Calculations on Cd$_2$BaSb$_2$ (P$\bar{3}$m1) with DFT-PBE yield a formation enthalpy of -0.56 eV atom⁻¹. With r²SCAN+U, we obtain for CaMnSi2O6 (C2/c) a formation enthalpy of -3.04 eV atom⁻¹. In experiments on CaMnSi2O6 (C2/c), the formation enthalpy is -3.0546 eV/atom (clinopyroxene, 298 K). Calculations on AgPS$_3$ (C2/m) with r²SCAN+rVV10 yield a formation enthalpy of -0.24 eV atom⁻¹. With DFT-r2SCAN, we obtain for Pt$_2$Li (Fd$\bar{3}$m) a formation enthalpy of -0.47 eV atom⁻¹. Calculations on Cs2HgSn (Cmcm) with r²SCAN+rVV10 yield a formation enthalpy of -0.36 eV atom⁻¹. With r²SCAN+rVV10, we obtain for Y$_3$LuS$_4$I$_4$ (Cmm2) a formation enthalpy of -2.06 eV atom⁻¹. Calculations on Ir$_3$RhGeSi$_3$ (Pm) (spin-restricted) with DFT-r2SCAN yield a formation enthalpy of -0.66 eV atom⁻¹. Calculations on Hf2PbC (P63/mmc) with DFT-r2SCAN yield a formation enthalpy of -0.72 eV atom⁻¹. Calculations on HgMgCs$_2$F$_6$ (Fm$\bar{3}$m) with r²SCAN+rVV10 yield a formation enthalpy of -2.92 eV atom⁻¹. Calculations on Ga$_4$Co$_2$Ba (P4/mmm) (spin-restricted) with DFT-r2SCAN yield a formation enthalpy of -0.12 eV atom⁻¹. Calculations on BiPbSbTe$_4$ (R3m) with DFT-r2SCAN yield a formation enthalpy of -0.28 eV atom⁻¹. With DFT-r2SCAN, we obtain for ZnSrSi$_2$N$_4$ (P2$_1$) a formation enthalpy of -1.10 eV atom⁻¹.